DFT results

When P_Ge in Ge4 S3 Se1 in No. 2 (ordered alloy, Wyckoff position 2i with 2 S and 1 Se neighbors at an average distance of 2.47 Å) is calculated with HSE06, the distance from the P atom to its nearest neighbour, S (charge +1) is 2.14 Å, the displacement of the P atom from the lattice site (charge +1) is 0.33 Å, the distance from the P atom to its nearest neighbour, S (charge -1) is 2.15 Å and the displacement of the P atom from the lattice site (charge -1) is 0.84 Å.